When a surface O atom (bonded to H and Si, and to Ta of the adsorbate; donating an H bond to O; 0.1 Å below the adsorbate-free surface's top heavy atom) beside intact adsorbed TaCl5 on amorphous SiO2 surface at a coverage of 4.1 OH per nm² (coverage 0.69 per nm²) is calculated with HSE06 ΔSCF on r2SCAN+rVV10 geometries (remark: its lab check passed, but had no case like this; one small patch, and a learned potential made the glass; the surface is metastable, as it has a lower form), the core-level O 1s binding energy (from the vacuum level of the adsorbate-free surface, calibrated to one measured line) is 538.72 eV and the core-level O 1s binding-energy shift (relative to the substrate's own line) is 0.55 eV.
When a surface O atom (bonded to 2 Al, and to Al of the adsorbate; accepting an H bond from O; level with the adsorbate-free surface's top heavy atom; one of 2 alike) beside the adsorbed product of the step O-H* + O-AlMe2* → (O)2AlMe* + CH4 (earlier: AlMe3 monomer binds at O-H and loses Me as CH4) on α-Al2O3 (0001) (hydroxylated, bridging OH: 15.3 nm⁻²) (coverage 0.73 per nm²) is calculated with r2SCAN ΔSCF on r2SCAN+rVV10 geometries (remark: its lab check passed, but had no case like this; the product may have lower forms), the core-level O 1s binding energy (from the vacuum level of the adsorbate-free surface, calibrated to one measured line) is 533.92 eV, the core-level O 1s binding-energy shift (relative to the substrate's own line) is -0.32 eV, the initial-state part of the O 1s shift (relative to the substrate's own line) is -0.65 eV and the final-state (screening) part of the O 1s shift (relative to the substrate's own line) is 0.33 eV.